* MoSe<sub>3</sub>SBr [P-1, no. 2]: r²SCAN+rVV10 hole effective mass along a direction 10° from [1−1−1] 1.3 mₑ, hole effective mass along a direction 19° from [1−11] 1.6 mₑ, hole effective mass along a direction 21° from [111] 3.5 mₑ
* Li<sub>3</sub>Er<sub>2</sub>ScSe<sub>6</sub> [C2/m, no. 12]: DFT-r2SCAN effective mass of holes along c* 0.48 mₑ, hole mass along the b-axis 1.2 mₑ, m<sub>h</sub>* along a 1.2 mₑ
* SrMoON<sub>2</sub> [P2<sub>1</sub>/c, no. 14]: DFT-r2SCAN effective mass of holes at 6° to the ab-plane normal 0.91 mₑ, hole mass along the b-axis 1.2 mₑ, hole effective mass m<sub>h</sub>* at 6° from [100] 2.4 mₑ
* RbHgGaF<sub>6</sub> [P312, no. 149]: DFT-r2SCAN hole eff. mass (ab plane) 17 mₑ
* LiH<sub>2</sub>SI [Pmma, no. 51]: r²SCAN+rVV10 hole mass along the b-axis 1.0 mₑ, m<sub>h</sub>* along a 1.2 mₑ, effective mass of holes in the c direction 2.6 mₑ
* KCeSiS<sub>4</sub> [P2<sub>1</sub>, no. 4]: r²SCAN+rVV10 hole mass along the b-axis 24 mₑ
* BaCa2MgSi2O8 [P-3m1]: DFT-r2SCAN hole eff. mass (ab plane) 1.7 mₑ, effective mass of holes in the c direction 12 mₑ
* HgMnGa<sub>4</sub>S<sub>8</sub> [P-4, no. 81]: DFT-r2SCAN hole eff. mass (ab plane) 5.8 mₑ, effective mass of holes in the c direction 7.6 mₑ
* Rb<sub>3</sub>Al<sub>2</sub>Bi<sub>3</sub> [Cmcm, no. 63]: r²SCAN+rVV10 effective mass of holes in the c direction 0.24 mₑ, hole mass along the b-axis 0.80 mₑ, m<sub>h</sub>* along a 2.9 mₑ
* FrYCdS<sub>3</sub> [Cmcm, no. 63]: r²SCAN+rVV10 hole mass along the b-axis 1.3 mₑ, m<sub>h</sub>* along a 1.7 mₑ, effective mass of holes in the c direction 2.4 mₑ
* trirutile NiSb<sub>2</sub>O<sub>6</sub>: r²SCAN+U hole eff. mass (ab plane) 16 mₑ, effective mass of holes in the c direction 8.7 mₑ
* SbI<sub>3</sub>Cl<sub>8</sub> [P-1, no. 2]: r²SCAN+rVV10 hole effective mass along a direction 13° from [1−10] 1.7 mₑ, hole effective mass along a direction 21° from [111] 4.7 mₑ, hole effective mass along a direction 15° from [11−1] 10 mₑ